First-principles data

Formula  Case  Method  Remark  Energy of the initial state relative to the neutral site alone and H2 in the gas [eV]
a regular Si-O bond near the interface of HfO2/nitrided SiO2 on Si(001)  1.4 Å into the amorphous SiO2 from interface 2, the first interface of SiO2 with HfO2, total charge 0, reaction: Si-O + H2 → Si-H + H-O  RPBE  one path at one site in one model; an end point may not be fully relaxed; the path dips below its start; the reactants have a lower arrangement; not checked against measurements  0.44